Computed values

| crystal | space group | case | expt. | theory | remark | ionization energy [eV] |
|---|---|---|---|---|---|---|
| GeSiO4 | Cmmm | (010) surface, 9.2 Å film | - | PBEsol | - | 7.55 |
| wurtzite CdSe(10-10) surface | P63mc, no. 186 | film thickness 11.2 Å | CdSe (P63mc): ionisation energy 6.65 eV | PBE | - | 5.64 |
| ordered SnS0.5Se0.5(11-20) surface | R-3m, no. 166 | film thickness 8.4 Å | - | PBE | - | 4.62 |
| SrSnSe2(11-20) surface | R-3m, no. 166 | film thickness 6.6 Å | - | PBE | - | 3.58 |
| CrCl3 | - | sheet | - | r2SCAN | - | 7.28 |
| wurtzite CdO(11-20) surface | P63mc, no. 186 | film thickness 7.3 Å | - | HSE03 | - | 6.68 |
| HgMg3S2Se2(11-20) surface | P3m1, no. 156 | film thickness 8.3 Å | - | r2SCAN | - | 6.28 |
| Ga2NP(11-20) surface | P3m1, no. 156 | film thickness 7.1 Å | - | PBEsol | - | 5.38 |
| HfSnS4(1 1 0) surface | Imma, no. 74 | film thickness 7.8 Å | - | LDA | - | 6.33 |
| PdTa2N3Br3 | Cm | sheet, 1 layer | - | PBE0@PBE | doubtful | 7.16 |
| YLuAsBi(11-20) surface | R3m, no. 160 | film thickness 4.2 Å | - | PBE | - | 4.35 |
| Sr2CN2Cl2(0 1 0) surface | C2/m, no. 12 | film thickness 8.5 Å | - | r2SCAN+D4 | - | 5.01 |
| CdSnP2 | R3m | (11-20) surface, 8.5 Å film | - | PBE | - | 5.13 |
| ordered In0.5Ga0.5Se | P-3m1, no. 164 | ultrathin sheet, 3 ML | - | HSE06@PBE | doubtful | 5.88 |
| WSiC2(11-20) surface | R3m, no. 160 | film thickness 6.2 Å | - | PBEsol | - | 4.84 |
| In2PAs | I-42d | (110) surface, 6.3 Å film | - | HSE06@PBE | - | 5.37 |